First-principles data

Si (elemental silicon), Si(i)-Sn(Si) pair, charge +1, spin 1/2, about Cs symmetry, nucleus: Si with 4 Si at 2.35 to 2.36 Å, 4.5 Å from the atom with the most spin, mean of 2 alike by PBEsol on HSE06 geometries (remark: this charge is never the stable one; the isotropic part lacks core polarization) -> isotropic ²⁹Si hyperfine coupling a -63.0 MHz, axial ²⁹Si hyperfine coupling b (A∥ = a + 2b) -1.51 MHz